Simulation summary

compound  space group  case  functional  remark  distance between the W-W neighbours that the load stretches most (at 18% compressive strain) [Å]  distance between the W-W neighbours that the load stretches most (at 20% compressive strain) [Å]  distance between the W-W neighbours that the load stretches most (at 22% compressive strain) [Å]  distance between the W-W neighbours that the load stretches most (at 24% compressive strain) [Å]  distance between the W-W neighbours that the load stretches most (at 26% compressive strain) [Å]  distance between the W-W neighbours that the load stretches most (at 28% compressive strain) [Å]
W  Im-3m  compressed along the [111] axis, cell otherwise free to relax  r²SCAN  past the first instability in r2SCAN  2.832  2.850  2.876  2.896  2.915  2.942